Simulation summary

* decomposition of CH$_{3}$CH$_{2}$OH* to CH$_{3}$CHOH* + H* over Ru(0001) in the presence of coadsorbed cyclopentadienyl (Cp) at 1.9 nm⁻², simulation cell of 1.59 nm² in the surface plane: harmonic transition-state theory on rev-vdW-DF2 (remark: this method missed its lab check on clean surfaces' barriers; any barrier to entering the layer is left out) log10(reaction probability per collision from the gas) at 300 °C, site blocking by the layer ignored -3.6